DFT results

## h-BN (space group P6_3/mmc), nitrogen on the boron site adjacent to boron on the nitrogen site, at the measured lattice, charge +1, spin 1/2, about Cs symmetry, nucleus: N with 1 N at 1.34 Å and 2 B at 1.45 to 1.54 Å, with the most spin
DD-PBE0 on HSE06 geometries results
¹⁴N isotropic hyperfine coupling constant: 14.8 MHz
¹⁴N anisotropic hyperfine constant b (A∥ = a + 2b): 20.4 MHz
Voronoi spin population of the atom: 0.362 electrons

## clean C54-TiSi2(001), O atom (in Cl2MoO; bonded to Mo, and to Si and Ti of the surface) of reacted MoOCl4 (split into Cl2Mo (on Si and Ti), O (on Si and Ti) and 2 × Cl (on Ti)), adsorbate coverage of 0.64 per nm²
r2SCAN ΔSCF on r2SCAN+rVV10 geometries results
remark: its lab check passed, but had no case like this; the thin slab distorts; the surface is metastable, as it has a lower form; other products may be lower
O 1s core-level binding energy (CLBE, Fermi-level reference, aligned to one measured peak): 530.19 eV

## Ni at the (20-21)[1-210] symmetric tilt grain boundary in hcp Ru, Ru-site substitution, solute areal density 1.39 nm⁻²
PBEsol + Landauer transport results
remark: the same calculation in r2SCAN missed its lab check on pure metals' clean boundaries; may not be converged
ΔRA relative to the clean boundary: 0.029 fΩ m²
ASR (area-specific resistance): 0.501 fΩ m²
⟨R⟩, average electron reflection probability: 42.9 %
specific Landauer conductance (per unit area): 0.8545 ×10¹⁵ S/m²

## amorphous In-Zn oxide (In:Zn = 5:1), O atom (bonded to 4 In; 2.99 Å from the defect) at an O vacancy holding one H (charge -1; as H on metal; the missing O was bonded to 4 In; nearest metals In at 1.9 Å, In at 2.0 Å, In at 2.3 Å, In at 2.9 Å and Zn at 3.7 Å)
HSE06 on r2SCAN geometries results
remark: such values missed their lab check; a learned potential made the glass; it may ionize in a larger cell; metals trap two of the electrons, and in HSE06 such forms are almost never as stable as charge +1
NQCC C_Q for ¹⁷O: -2.25 MHz

## zircon-type HfSiO4, substitutional yttrium on the hafnium site adjacent to substitutional nitrogen on the oxygen site, q = 0, point group Cs
PBEsol at r2SCAN's lattice results
N–Si bond length at the defect: 1.743 Å

## OsAl (space group Pm-3m), In on Os's site, rich limits set by the pure elements or spontaneous vacancies, ignoring other compounds
optB86b-vdW on r2SCAN geometries results
remark: not checked against measurements
dissolution energy of In from bulk In (Os-rich): 1.24 eV
dissolution energy of In from bulk In (Al-rich): 0.50 eV

## bixbyite In2O3, substitutional tellurium on the oxygen site, +1 charge state, S = 1/2, symmetry close to C1
DD-PBE0 on HSE06 geometries results
remark: this charge is never the stable one
total spin population on the In atoms: 0.13 electrons
total spin population on the O atoms: 0.51 electrons
total spin population on the Te atoms: 0.35 electrons

## periclase (MgO), substitutional boron on the magnesium site, trigonal C_3v center, charge q = +1
PBEsol at r2SCAN's lattice results
average distance between the defect B atom and 3 neighboring O atoms: 1.414 Å

## monoclinic HfO2 (space group P21/c), Lu on Hf's site next to Sn on Hf's site, in its lowest form at each charge
DFT-HSE06 results
remark: the supercell may bias an open shell's anisotropy; not checked against measurements
biaxial strain coefficient of the formation energy ((001) plane, tensile strain positive) in charge state +1, Fermi energy at the valence-band maximum: -60 meV/%
strain sensitivity of the charged-state formation energy at the VBM, q = +1, uniaxial tensile stress along [100], signed per unit tensile strain: -14 meV/%

## Ga vacancy near the interface of coherently strained Al0.25Ga0.75N on GaN(0001), 1.0 Å into GaN from interface 1, Ga-polarity (0001) face of GaN touching Al0.25Ga0.75N, 4 bonds to N
DFT-HSE06 results
remark: one site in one model; this method missed its lab check
Fermi contact coupling of 14N at the atom carrying the most spin, charge state 0: 12.5 MHz

## TiAlN2 (space group I4_1/amd), B bound to the Al vacancy, B with 3 N neighbours, one Ti atom relocated onto the Al sublattice, energy includes vacancy creation, B sourced from B2H6 with H2 evolved, removed Al to its pure element
r2SCAN+rVV10 on rescaled r2SCAN geometries results
remark: not checked against measurements
solution energy E_sol excluding zero-point energy: 2.78 eV
energy of solution corrected for zero-point vibrations using r2SCAN frequencies: 2.48 eV

## rhombohedral LaAlO3 (space group R-3c), substitutional cobalt on the aluminum site
DFT-HSE06 results
r_min(Co–O), charge state q = +2: 1.82 Å
off-center displacement of Co (charge state +2): 0.00 Å
r_min(Co–O), charge state q = +1: 1.86 Å
off-center displacement of Co (charge state +1): 0.00 Å
r_min(Co–O), charge state q = 0: 1.91 Å
off-center displacement of Co (charge state 0): 0.00 Å

## α-GaN, nitrogen interstitial adjacent to substitutional aluminum on the gallium site, most stable geometry for each charge state
DFT-r2SCAN results
remark: not checked against measurements
lowest principal elastic dipole moment at charge -1 and E_F = E_v (positive sign: defect expands the lattice): 6.1 eV
elastic dipole P_mid (intermediate eigenvalue, positive for outward expansion of the crystal), charge -1, E_F = VBM: 9.6 eV
largest principal value of the elastic dipole tensor in charge state -1 with the Fermi level at the VBM (positive for lattice expansion): 18.4 eV

## orthorhombic-phase (100) Hf0.5Zr0.5O2 on top of a-SiO2, Zr atom (bonded to 6 O at 2.07 to 2.28 Å; 2.2 Å from the defect's centre; 4.0 Å into the orthorhombic Hf0.5Zr0.5O2 from the interface) at an O vacancy (charge +1; spin moment 1 μB; 4.5 Å into the orthorhombic Hf0.5Zr0.5O2 from the interface) in a stack
PBEsol ΔSCF on HSE06 geometries results
remark: atoms' shifts narrowly missed their lab check; one small model of the interface; the alloy is an ordered stand-in; the mean of any spin-split line; includes a move of the unpaired electrons, which photoemission may not show
defect-induced shift in the Zr 3d binding energy of the same atom: -0.48 eV

## an O vacancy near the interface of amorphous Al2O3 on monolayer WSe2, 2.1 Å into the amorphous Al2O3 from interface 1, at a site bonded to 3 Al
TASK results
remark: one site in one model; a metastable level in HSE06; the same calculation in HSE06 missed its lab check
E(+1/0) − E_v, 1L-WSe2: 1.06 eV

## CoSi2 (space group Fm-3m), additional atom of argon, on a Co site, having kicked out the Co atom
RPBE + defect scattering theory results
remark: not checked against measurements; less reliable, as a host atom has left its site; probably only metastable against splitting into two defects
Δρ_0/c in the dilute limit: 25.6 μΩ cm per at.%

## H-terminated Ge(111) with one H per top-layer Ge atom, etch step (*Ge)GeI3 + I(g) → *Ge• + GeI4(g) (I• breaking the last Ge-Ge back bond), 1.25 nm² supercell
r2SCAN+rVV10 results
remark: this method missed its lab check on barriers; a barrierless path may exist; other bonds change too; semilocal DFT tends to lower or remove radicals' barriers; without the halogen atom's spin-orbit coupling
transition-state energy vs. reactants at infinite separation: 0.24 eV

## amorphous In-Ga-Zn-O (In:Ga:Zn = 3:2:1), Ga atom (bonded to 4 O at 1.82 to 1.92 Å), quenched, defect-free, sample ID 7
r2SCAN with semicore states results
remark: such values missed their lab check; a learned potential made the glass
⁷¹Ga QCC (C_Q): 22.1 MHz

## low quartz (SiO2), substitutional magnesium on the silicon site adjacent to substitutional carbon on the oxygen site, most stable geometry for each charge state
DFT-r2SCAN results
remark: depends on the cell's size; the spin is unsure; not checked against measurements
(+1/0) thermodynamic transition level above the valence band edge: 3.39 eV
pressure derivative of the (+1/0) level position above the valence-band maximum: 144 meV/GPa
pressure dependence of the (+1/0) level depth below E_C, d(E_C − E_T)/dP: -51 meV/GPa

## ScAl (space group Pm-3m), Bi in solid solution, chemical potentials bounded by the elemental phases or spontaneous vacancy formation, competing compounds not considered
DFT-r2SCAN results
remark: this method missed its lab check; this route is in doubt
activation energy for Al-vacancy-mediated diffusion at equilibrium under Sc-rich conditions, referenced to the most stable site: 2.71 eV
Q (V_Al mechanism, equilibrium, Al-rich, from the most stable site): 3.69 eV

## amorphous In-Ga-Zn-O (In:Ga:Zn = 1:3:6), O atom (bonded to 1 In, 1 Ga and 2 Zn; 3.43 Å from the defect) at interstitial H (charge +1; as a hydroxyl; nearest metals Zn at 2.4 Å, Zn at 2.4 Å, Zn at 2.5 Å, Ga at 2.6 Å and Zn at 2.6 Å)
DFT-r2SCAN results
remark: such values missed their lab check; a learned potential made the glass
NQCC C_Q for ¹⁷O: 2.59 MHz
quadrupolar asymmetry: 0.69

## zinc-blende InP, phosphorus on the indium site adjacent to substitutional magnesium on the indium site, charge 0, C1 symmetry, local vibrational mode: the 8th highest of 12 found about its light atoms, in a phonon gap
DFT-r2SCAN results
remark: further local modes may be missing
KE(defect Mg)/KE(mode): 0.23
KE(defect P)/KE(mode): 0.11
kinetic energy fraction of the mode localized on a P neighbor at 2.51 Å from the defect Mg: 0.07
kinetic energy fraction of the mode localized on a P neighbor at 2.55 Å from the defect Mg: 0.05
fractional contribution to the mode kinetic energy from one P neighbor 2.30 Å from the defect's P: 0.05
kinetic energy distribution (KED) fraction for one indium atom in the vicinity of the defect: 0.05

## sapphire (Al2O3), substitutional arsenic on the aluminum site, total magnetic moment 0 μB for q = 0 and 1 μB for q = -1
DD-r2SCAN + one-dimensional multiphonon theory with HSE06 coupling results
remark: from an extrapolated curve; depends on where the coupling is taken; such values missed their lab check badly, and real capture can be far faster
direct non-radiative multiphonon capture cross-section for electrons at room temperature, defect initially in charge state 0: 7.4e-15 cm²

## Si vacancy decorated with 2 H atoms near the interface of SiO2 on Si-strained Si0.75Ge0.25(001), in the Si0.75Ge0.25, 3.5 Å away from interface 1
DFT-r2SCAN results
remark: one site in one model; a nearby site is lower; a lower state of another sort isn't counted; not checked against measurements
binding energy (positive if bound) relative to 2 separate atoms of interstitial H 8.3 Å into the Si0.75Ge0.25 (Fermi level at the CBM of Si0.75Ge0.25): 3.74 eV